Simulation summary

## tetragonal yttrium disilicide, biaxially strained by +0.5% in the (001) plane
r2SCAN results
theoretical band gap: 0.00 eV
experiment: unstrained YSi2 (phase not stated): band gap 0 eV (metallic, no gap)

## Ti3Ru2Cu in P4/mmm
HSE06 results
theoretical band gap: 0.00 eV

## Cu2GaAlOSe3 in P1, on the lattice of Cu2InAlOSe3
evGW0@r2SCAN results
theoretical band gap: 1.31 eV

## Ge2BiGaTe5 in #8
r2SCAN results
theoretical band gap: 0.34 eV